Zr2TaHfN4 (space group P-6m2, no. 187); GGA-PBE (remark: doubtful: it includes the strain energy of another functional's geometry); E_form: -1.72 eV/atom
3C-GaP, +1.6% biaxial strain parallel to (001), zero out-of-plane strain; GGA-PBE; CBM effective mass: 0.33 m₀; vs measured: GaP (F-43m): electron mass = 0.25 m_e (n-type, cyclotron mass, B along [100], pulsed-field cyclotron resonance)
HfSiC2 (space group P3m1, no. 156), lattice parameters set to TiSiC2 values; PBE0; theoretical Eg (direct): 2.508 eV
Fe3Ag (space group Pm-3m, no. 221); GGA-PBEsol; theoretical energy gap: 0.00 eV